We ran RPBE on Re at the Σ11 (113)[1-10] symmetric tilt grain boundary of fcc Cu (one solute atom per 0.85 nm²) (remark: the same calculation in r2SCAN missed its lab check) and found that its impurity segregation energy from substitutional solution in bulk copper, energetically most favourable site (negative if bound) is -0.03 eV. When an O atom (bonded to 4 Ga; 2.64 Å from the defect) at interstitial H (charge -1; as H on metal; nearest metals Ga at 1.6 Å, Ga at 1.9 Å, Ga at 2.9 Å, Ga at 3.0 Å and Ga at 3.4 Å) in Ga2O3 in the amorphous phase is calculated with r²SCAN (remark: not checked against measurements; a learned potential made the glass; usually not the lowest form at this charge; includes a lasting rearrangement of the glass; without the cell's charged background, about 0.2 eV higher per unit of positive charge; with the core hole its sign may differ), the initial-state chemical shift of the O 1s binding energy from its mean in the defect-free film is -0.37 eV and the change in the atom's initial-state O 1s binding energy on introducing the defect is -0.01 eV. When a freestanding nanowire (growth direction [110], diameter 0.46 nm) of cubic Nb3Al (Pm-3n, no. 223) (7 atoms per repeat, as Al2Nb5) is calculated with r²SCAN (remark: magnetic here, unlike the bulk, perhaps spuriously), the average change in bond distances from the unrelaxed bulk cut to the optimized geometry is -6.1 % and the largest center-to-center distance between atoms across the nanowire is 3.9 Å. We ran LDA on polar orthorhombic (Pca21) ZrO2 with Gd on 12.5% of the cation sites and compensating vacancies on 3.12% of the O sites ((001) film at +2% biaxial strain, one quasi-random Zr28Gd4O62 cell, lowest unconstrained path found for polarization reversal in 32 formula units) (remark: not checked against measurements; a more distorted form of the stress-free polar phase is lower) and found that its ferroelectric switching barrier is 21.0 meV per formula unit. When a lone Co adatom on the Ti-alloyed Al(111) surface, with Ti in 25% of top-layer sites is calculated with r2SCAN+rVV10 (remark: this method missed its lab check on metal adatoms; the adatom is metastable, as it's lower once it enters or rearranges the surface; functionals disagree on its spin; the added element's arrangement is assumed), the energy of adsorption from the free atom (negative for stable adsorption) is -3.180 eV. When an unsupported 5-cation-layer (111) slab cleaved from ferroelectric o-Hf0.5Zr0.5O2 (Pca21) (polar axis c, Hf and Zr in alternate planes, with 2 × (O replaced by NH) on each face per 45 Å² cell) is calculated with one-shot HSE06 on r2SCAN+rVV10 orbitals and geometries (remark: not checked against measurements; sensitive to the arrangement of H), the ionization energy shift with respect to the bare film (referenced to the bulk band edge, average of both faces) is -1.26 eV. We ran r2SCAN with half a core hole on an O atom (neighbours Ga at 1.84 Å (which has 4 O), In at 2.03 Å (5 O), Zn at 2.07 Å (5 O)) in amorphous In-Ga-Zn oxide (In:Ga:Zn = 1:4:1) (defect-free, quenched sample 1, 1 eV broadening, energy scale calibrated to ZnO's measured peak) (remark: such values missed their lab check; a learned potential made the glass) and found that its photon energy at which the O K-edge absorption cross section first reaches 0.25 Mb is 532.13 eV, its O K-edge XAS centroid (528–548 eV) is 539.08 eV, its O K-edge XANES peak energy (peak 1 of 3) is 533.9 eV, its E_peak (O K-edge XAS, 2nd of 3 peaks) is 536.8 eV and its E_peak (O K-edge absorption, peak 3 of 3) is 539.8 eV. We ran r²SCAN on an O atom (bonded to 1 In, 1 Ga and 2 Zn; 3.04 Å from the defect) at an O vacancy (charge 0; the missing O was bonded to 2 Ga and 1 Zn; nearest metals Ga at 1.5 Å, Ga at 1.5 Å, Zn at 2.0 Å, Ga at 2.9 Å and Zn at 3.5 Å) in In-Ga-Zn oxide (amorphous, 1:3:2 metal atomic ratio) (remark: not checked against measurements; a learned potential made the glass; with the core hole its sign may differ) and found that its initial-state chemical shift of the O 1s binding energy from its mean in the defect-free film is 0.23 eV and its change in the atom's initial-state O 1s binding energy on introducing the defect is -0.06 eV. We ran r²SCAN on monolayer SnSiSSe adopting the SnS structure, with Si and S located above Sn and Se (in a form that is relaxed from a start with the two planes slid opposite ways, and the metals close together between the chalcogens, on the polar form's lattice) (remark: not checked against measurements; the gap closes away from the polar form, so it's sensitive to the k-mesh) and found that its total-energy difference E − E(polar) is -228.25 meV per 4-atom cell. We ran r2SCAN+rVV10 on a hydroxyl-terminated MgO(111) slab with 13.1 bridging OH per nm², modified by substituting Br for 6.6 OH per nm² (0.92 nm² cell) (remark: a rebuilt layer, which a real surface needn't reach) and found that its initial mean Bader charge on lifted surface Mg with 4 bonds to added Br is 1.75 e and its post-modification mean Bader charge, lifted surface Mg bonded to 4 added Br is 1.69 e. When the reaction O-H* + (O)2Zr(C5H5)(NMe2)* → (O)3Zr(C5H5)* + HNMe2 (later ligand exchange; following O-H* + ZrCp(NMe2)3 → O-Zr(C5H5)(NMe2)2* + HNMe2 and then O-H* + O-Zr(C5H5)(NMe2)2* → (O)2Zr(C5H5)(NMe2)* + HNMe2; the grafted Zr is bonded to three O of the surface) on hydroxylated α-Al2O3(0001), with 15.3 bridging OH per nm² (1.37 nm² cell) is calculated with r2SCAN+rVV10 (remark: the proton has already passed before the step; the saddle may be that of another motion; the starting fragment isn't quite the equation's), the change in outward dipole moment per cell from the initial surface to the transition state is -0.07 e Å, the Hirshfeld partial charge of the reacting Zr at the TS is 1.02 e and the Hirshfeld partial charge of the reacting N at the TS is -0.14 e. When a Ga atom (bonded to 6 O at 1.92 to 2.27 Å) in amorphous gallium zinc oxide with an atomic Ga:Zn ratio of 1:1 (defect-free, quenched sample 7) is calculated with r²SCAN (remark: such values missed their lab check; a learned potential made the glass), the ⁷¹Ga quadrupolar coupling constant C_Q is 13.6 MHz and the η (EFG) is 0.75. When the open step along [11-2] on the N-terminated (111) surface of cubic TiN (Fm-3m, no. 225) (unreconstructed, one layer high, from the vicinal (243) surface with terraces 8.9 Å wide, lowest-energy edge termination in PBEsol at midway chemical potentials, whose least coordinated atom is N with 3 neighbours, with 1 fewer N atom per period than the crystal and its terraces would have) is calculated with RPBE on rescaled PBEsol geometries (remark: the same calculation in r2SCAN+rVV10 missed its lab check; a single point with large forces left, so relaxing it would change the energy; the unreconstructed terrace may be unstable against steps), the step energy per repeat unit at the midpoint of the pure-element chemical potential limits is -1530 meV, the step energy per unit length at chemical potentials midway between the pure-element limits is -291.8 meV/Å, the step formation energy per period in the Ti-rich limit (μ_Ti of pure Ti) is -3064 meV and the step formation energy per period in the N-rich limit (μ_N of pure N) is 5 meV. We ran PBE0-D3(BJ)/SMD//B3LYP-D4 on Si(OSiH3)(OH)2–OSiH3 + H3O⁺(aq) (Si–O acid hydrolysis, SiO2 cluster model) (6 further explicit waters, etchant at 1 mol/L, associative path) (remark: this method missed its lab check; in ωB97M-V/SMD it lies below a neighboring minimum, so is no barrier from that side; probably too high, as the hydronium must stay beside the bond) and found that its activation free energy from the separated reactants to the first transition state (Si–O bond formation) at 25 °C is 72.7 kJ mol⁻¹ and its Gibbs energy ΔG at 25 °C of transition state 3 (silicon–oxygen bond cleavage accompanied by hydrogen transfer) referenced to infinitely separated reactants is 77.4 kJ mol⁻¹. When the band of the symmetric Ir-Al stretch of Al bonded to two C and three Ir (one mode per cell) at the reacting site before the step Cl* + AlMe2* → AlMe2Cl (earlier: AlMe2Cl monomer dissociates at its bond to Cl) on bare (111)-oriented Ir (1.0 nm² cell) is calculated with rev-vdW-DF2, the average interatomic distance in the bonds that stretch is 2.486 Å. When the recoil ejection of GeF from the surface of HF-modified Ge(100) (1.6 HF nm⁻² added to the bare p(2×2) buckled-dimer surface) (kick along the outward normal to the group GeF as a whole, which has 3 Ge-Ge bonds to the surface and whose Ge lies 1.68 Å below the highest atom, 1.28 nm² cell at 0 K, one trajectory after a recoil of 6.676 eV) is calculated with r2SCAN molecular dynamics, the net rise of the GeF over the first 14.8 fs is 0.54 Å, the net rise of the GeF over the first 29.8 fs is 1.03 Å, the net rise of the GeF over the first 47.8 fs is 1.54 Å, the net rise of the GeF over the first 67.3 fs is 2.02 Å, the net rise of the GeF over the first 89.8 fs is 2.52 Å and the net rise of the GeF over the first 115.3 fs is 3.02 Å. When Re impurity in tetragonal TiAl3 (I4/mmm, no. 139) (rich limits set by the pure elements or spontaneous vacancies, ignoring other compounds) is calculated with optB86b-vdW on r2SCAN geometries (remark: the same calculation in r2SCAN missed its lab check; this route is in doubt), the Ti-rich equilibrium activation enthalpy of diffusion via V_Al, with its most stable site as the zero of energy is 2.63 eV and the equilibrium E_a for Al-vacancy-assisted diffusion from the ground-state site, Al-rich is 5.17 eV. We ran r²SCAN on an Li atom inserted into amorphous W2C (relaxed from the largest voids, mean over sites) (remark: this method missed its lab check; a learned potential made the glass; the glass settled further at some sites; other atoms move most in some hops; single hops understate the barrier to diffusion) and found that its minimum migration energy for one hop is 2.60 eV and its E_sol at the saddle point of the easiest hop, referenced to bulk Li is 2.51 eV. We ran rev-vdW-DF2 on r2SCAN+rVV10 geometries on one Kr atom in Nb2O5 glass (at one cell's lowest site, centred 2.71 Å from the nearest atom of the undisturbed glass, closest contact Kr to O 2.90 Å) (remark: not checked against measurements; a learned potential made the glass) and found that its incorporation energy relative to the isolated gas species (negative if bound) is 0.40 eV. When F-43m InSb containing 2.3×10²⁰ cm⁻³ of Bi_Sb defects (1.56% of Sb sites) (periodic array of neutral dopants, at the undoped r2SCAN+rVV10 lattice, no spin-orbit coupling) is calculated with TASK on r2SCAN geometries (remark: not checked against measurements), the cell volume times rms matrix element of the dopant potential between conduction states separated by 0.83 Å⁻¹ and lying 0.75 eV from the band edge is 26 eV Å³. When Ti:HfO2 in the antipolar Pbca phase, 6.25 cation% Ti (clamped to the polar phase's (001) plane at +2% biaxial strain, in its own lowest orientation, one quasi-random Hf30Ti2O64 cell) is calculated with r2SCAN+rVV10 (remark: not checked against measurements), the pseudocubic short-axis length is 4.898 Å, the second-longest pseudocubic lattice parameter is 5.098 Å and the largest of the three pseudocubic cell lengths is 5.326 Å. When a Mo atom (in a molecule with no bond to the surface; bonded to 4 N) of intact adsorbed Mo(NtBu)2(NMe2)2 on α-cristobalite SiO2(101) surface with 2.4 OSi(CH3)3 and 2.4 OH groups per nm² (coverage 0.61 per nm²) is calculated with HSE06 ΔSCF on r2SCAN+rVV10 geometries (remark: not checked against measurements; one of several forms of this termination; less sure for a transition metal in a compound), the core-level Mo 3d5/2 binding-energy shift (relative to Mo bonded to 4 N in gaseous Mo(NtBu)2(NMe2)2) is -0.63 eV. We ran r2SCAN+rVV10//rev-vdW-DF2 on atomic iodine adsorbed on the Si-terminated (10-12) surface of NbSi2 with 7.8 preadsorbed fluorine atoms per nm² (1.53 nm² cell) (remark: the same calculation in rev-vdW-DF2 missed its lab check on clean surfaces; the surface itself rearranges; the layer has a lower arrangement that the search missed) and found that its ΔE_ads (negative for stable adsorption) is -2.76 eV and its ΔΔE_ads vs. clean surface (positive = weaker binding) is 0.13 eV. When the reaction Si-CH3 + CH3OH → Si-OCH3 + CH4 of one molecule with one Si-CH3 bond in hydrogenated amorphous silicon carbide (a-SiC:H, 42 at.% H, Si40C44H60 cell) (mean over 3 typical bonds) is calculated with r2SCAN+rVV10 (remark: barely checked against measurements; the glass is a bond-switching model; probably about 0.2 eV too low, to judge by coupled cluster on molecules), the barrier height ΔE‡ relative to the infinitely separated molecule and glass is 2.57 eV and the energy barrier relative to the most stable pre-reaction complex at the bond is 2.22 eV.